## Ni2SbSn (space group Pmmn), (100) facet, d_slab = 11.9 Å
DFT-r2SCAN results
avg. NN distance r_NN: 2.519 Å
geometric slab thickness excluding atomic radii: 10.03 Å
smallest interatomic separation: 2.462 Å

## baddeleyite-type NOTa, (100) facet, d_slab = 14.7 Å
WC results
EA: 5.0 eV

## BrPoSc (space group Pmmn), two-dimensional structure, 1L
vdW-DF-cx results
VBM depth below vacuum: 4.8 eV

## TiMoSiC3 (space group P3m1), neutral Mo vacancy (site 2 of 2), 48-atom cell, from the pure elements
DFT (LDA) results
remark: doubtful: it includes the strain energy of another functional's geometry
formation energy E_f: 3.5 eV

## As4Cu3NiSr2 (space group P-4m2), neutral nickel-on-copper antisite defect (4-fold site), 30 atoms per supercell, pure elements as reference
r2SCAN+rVV10 results
formation energy E_f: -0.1 eV

## AlHf3N (space group Cmcm), lead-on-hafnium substitution (14-fold site), 1 of 18 replaced
DFT-r2SCAN results
length of lattice vector a: 3.266 Å
lattice parameter b: 11.40 Å
unit-cell parameter c: 9.033 Å
average distance from the dopant site to its 2 nearest neighbors: 2.509 Å
volume change per atom: 1.243 %

## AsCZr3 (space group Cmcm), (110) facet, d_slab = 6.6 Å
HISS results
remark: doubtful: it includes the strain energy of another functional's geometry
surface formation energy: 2.3 J m-2

## defect pyrochlore KNbO3, zirconium-on-niobium substitution, 1 of 8 replaced
DFT-r2SCAN results
substitution energy: 0.9 eV